DFT results

RPBE//rev-vdW-DF2 predicts that NH₃* → NH₂* + H* on Cp-precovered Ir(111) (1.9 Cp/nm²) (1.61 nm² cell) (remark: the layer has a lower arrangement that the search missed; any barrier to entering the layer is left out) has a TS energy vs. gas-phase reactant of 0.90 eV.

r2SCAN+rVV10 gives the reaction Al(CH3)2* → AlCH3* + CH3* (decomposition of an adsorbed fragment; the group's CH3 moves to a surface Ge atom that is three or more bonds from its site, and its Al atom bonds to a surface Ge atom that is two bonds from its site) at the two atoms of one dimer (Ge-Al(CH3)2 and Ge-CH3) on otherwise clean Ge(001)-2×1 (2.56 nm² cell) (remark: this method missed its lab check on barriers; a state with two lone dangling bonds may have a lower, spin-polarized form) an E_act of 0.53 eV and a reverse activation barrier Ea(rev) of 0.74 eV.

harmonic transition-state theory on r2SCAN+rVV10//rev-vdW-DF2 gives the reaction Ru(PhEt)(chd)* → Ru(PhEt)* + chd* on Ru(10-15) (PhEt: ethylbenzene, chd: 1,3-cyclohexadiene) (remark: the same calculation in rev-vdW-DF2 missed its lab check on barriers; an adsorbate's ring lies on the surface, and has nearly left its metal) a log10 kb (s⁻¹ per site, unit coverages) at 300 °C of 0.4.

DFT-r2SCAN gives an O atom (bonded to 3 Ga; 3.17 Å from the defect) at an O vacancy (charge +2; the missing O was bonded to 1 In and 2 Ga; nearest metals In at 2.3 Å, Ga at 2.5 Å, Ga at 2.9 Å, Ga at 3.1 Å and Ga at 3.3 Å) in a-InGaO (In:Ga = 1:5) (remark: such values missed their lab check; a learned potential made the glass; includes a lasting rearrangement of the glass) an oxygen-17 quadrupolar coupling C_Q of 4.81 MHz and an asymmetry ηQ of the quadrupole coupling tensor of 0.53.

HSE06 ΔSCF on r2SCAN geometries gives Cu incorporated on the Ga sublattice complexed with Te incorporated on the As sublattice in zincblende GaAs [No. 216] (charge -1, atom: As with 1 Cu at 2.34 Å and 3 Ga at 2.42 Å, 2.3 Å from the defect) (remark: such values missed their lab check; one k-point can split like atoms by about 0.3 eV) a binding-energy shift of the As 3d photoemission peak from its position in the defect-free material of -0.72 eV.

r2SCAN+rVV10 predicts that SrZrO₃ perovskite with 2 Gd on Sr sites and 1 strontium vacancy per 8 f.u. (lowest arrangement found, stress-free, space group Pm, pseudocubic axes a ≤ b ≤ c) (remark: not checked against measurements; includes local shifts around the defects) has a site-averaged Zr polar displacement δa of 0.036 Å, an average polar shift of Zr in the b direction of 0.000 Å, an average Zr polar off-centering along c of 0.041 Å and a P_ionic from formal oxidation states of 12.3 μC/cm².

TASK on r2SCAN geometries predicts that zinc-doped GaP (F-43m) with a dopant concentration of 7.7×10²⁰ atoms/cm³ (3.12% of the gallium replaced) (periodic array of neutral dopants, at the undoped r2SCAN lattice, no spin-orbit coupling) (remark: not checked against measurements) has a doped-to-undoped band velocity ratio at the Fermi surface, corrected for supercell band folding of 0.99, a spectral weight of the band crossing EF after unfolding of 94 %, a zinc admixture in the band at the Fermi energy of 2.9 % and a replaced-atom character of the undoped band at the Fermi surface of 0.8 %.

HISS predicts that oxygen vacancy near the a-HfO₂/a-In₂O₃ interface (1.0 Å into the amorphous HfO2 from interface 1, at a site bonded to 3 Hf + 1 In) (remark: one site in one model; shallow levels aren't counted; a lower structure may be missing) has a q for E_VBM ≤ EF ≤ E_CBM in a-In₂O₃ of 2 e.

DFT-r2SCAN predicts that a Ga atom (bonded to 5 O; 3.58 Å from the defect) at interstitial H (charge -1; as a hydroxyl; nearest metals In at 2.6 Å, In at 2.6 Å, In at 2.8 Å, In at 2.9 Å and In at 3.3 Å) in a-InGaO (In:Ga = 2:1) (remark: such values missed their lab check; a learned potential made the glass; metals trap two of the electrons, and in HSE06 such forms are almost never as stable as charge +1) has a ⁷¹Ga C_Q of 24.1 MHz and an asymmetry ηQ of the quadrupole coupling tensor of 0.80.

transition-state theory on rev-vdW-DF2 gives one adsorbed Si atom on the bare (110) surface of RuO₂ (remark: the same calculation in r2SCAN+rVV10 missed its lab check on barriers) a k_hop per path along the easiest direction (T = 25 °C) of 8500 s⁻¹, a k_hop per path along the easiest direction (T = 100 °C) of 450000 s⁻¹, a k_hop per path along the easiest direction (T = 250 °C) of 4.1e+07 s⁻¹ and a k_hop per path along the easiest direction (T = 400 °C) of 5.1e+08 s⁻¹.

RPBE ΔSCF on r2SCAN+rVV10 geometries predicts that a Cl atom (bonded to P; one of 3 alike) of intact adsorbed PCl3 on bare C54-TiSi2(001) (coverage 0.64 per nm²) (remark: not checked against measurements; the thin slab distorts; the surface is metastable, as it has a lower form; at best metastable, as a reacted form is lower) has a Cl 2p3/2 binding energy shift relative to Cl bonded to P in gas-phase PCl₃ (work function of the adsorbate-free surface added) of -3.41 eV.

r2SCAN on HSE06 geometries predicts that Ga incorporated on the Al sublattice complexed with a Cu interstitial in alpha-Al₂O₃ [No. 167] (charge +3, spin 1, about C1 symmetry, nucleus: O with 4 Al at 1.91 to 2.12 Å and 1 Cu at 1.92 Å, 1.92 Å from the atom with the most spin, the higher in isotropic coupling's size of 2 such) (remark: in a test radical the isotropic part was over 25% off the all-electron value) has a ¹⁷O isotropic hyperfine coupling constant of -22.0 MHz and an anisotropic part b of the ¹⁷O hyperfine interaction (A∥ = a_iso + 2b) of -15.1 MHz.

r2SCAN molecular dynamics gives the recoil ejection of O from the surface of fluorinated monoclinic-ZrO₂(001) slab with 7.5 bridging F atoms/nm² (kick along the outward normal to the O atom, which has 3 O-Zr bonds to the surface and lies 1.75 Å below the highest atom, 1.07 nm² cell at 0 K, one trajectory after a recoil of 12.27 eV) a potential energy gain after 4.48 fs of 0.82 eV, a potential energy gain after 9.2 fs of 2.32 eV, a potential energy gain after 13.49 fs of 4.02 eV, a potential energy gain after 19.48 fs of 6.21 eV, a potential energy gain after 26.56 fs of 7.44 eV and a potential energy gain after 33.38 fs of 8.38 eV.

DFT-r2SCAN predicts that an O atom (bonded to 1 In and 3 Zn; 3.05 Å from the defect) at interstitial H (charge +1; as a hydroxyl; nearest metals Zn at 2.3 Å, Ga at 2.5 Å, Zn at 2.5 Å, In at 2.7 Å and Ga at 2.9 Å) in non-crystalline In–Ga–Zn oxide with [In]:[Ga]:[Zn] = 2:1:2 (remark: not checked against measurements; a learned potential made the glass; without the cell's charged background, about 0.2 eV higher per unit of positive charge; with the core hole its sign may differ) has an O 1s BE shift (initial state only) vs. mean O BE of the defect-free film of -0.53 eV and a change in the atom's initial-state O 1s binding energy on introducing the defect of -0.10 eV.

DFT-HSE06 predicts that near-interface Ga_As in the pseudomorphic In₀.₅Ga₀.₅As/InP(001) heterostructure (1.0 Å into the In0.5Ga0.5As from interface 1, at a site bonded to 1 Ga + 3 In) (remark: one site in one model) has a M_tot (spin) for charge state +1 of 1 μ_B, a nearest-neighbor distance of the Ga atom, to Ga, charge state +1 of 2.417 Å, a q_IAO(Ga), charge state +1 of -0.13 e and a maximum Hirshfeld spin moment on a single atom (Ga), charge state +1 of 0.24 μ_B.

ωB97M-V/SMD//B3LYP-D4 with no outer waters predicts that the aqueous species Pd(C₂H₈N₂)₂²⁺ (square planar, singlet, ligand bound by 4 amine N; ligand, in any protonation state: ethylenediamine) has an intrinsic atomic orbital partial charge on palladium of 0.83 e, a mean intrinsic atomic orbital charge per ethylenediamine ligand of 0.58 e and an IAO partial charge of the most positively charged hydrogen atom of 0.348 e.